Simulation summary

wurtzite BN (at 16 GPa) was studied in PET-OMAD-S (machine-learned potential), where its elastic constant C44 equals 321.5 GPa, its Poisson's ratio (Hill average) equals 0.164, its longitudinal speed of sound in a polycrystal equals 16.01 km/s, its transverse speed of sound in a polycrystal equals 10.15 km/s and its elastic Debye temperature equals 1866 K. Experimentally, BN (cubic, F-43m) has a Poisson's ratio of 0.121 (298 K, isotropic aggregate average from single-crystal elastic constants). Experimentally, BN (wurtzite, P63mc) at ambient pressure has a longitudinal speed of sound of 16000 m/s (orientational average, inelastic X-ray scattering), a transverse speed of sound of 11450 m/s (orientational average, inelastic X-ray scattering) and a Debye temperature of 1400 K (300 K). TaNbC2 in P-6m2 was studied in PET-OMAD-S (machine-learned potential), where its elastic constant C44 equals 80.26 GPa, its Poisson's ratio (Hill average) equals 0.304, its longitudinal speed of sound in a polycrystal equals 6.234 km/s, its transverse speed of sound in a polycrystal equals 3.311 km/s and its elastic Debye temperature equals 490.4 K.